First-principles data

We ran WC on Co1 Cu1 Mg2 Zn2 [C2/m] (remark: doubtful: it includes the strain energy of another functional's geometry) and found that its energy of mixing ΔE_mix (reference states: Mg₂CoZn₃ and Mg₂CoCu₃, both in space group R-3m) is -27.94 meV atom⁻¹.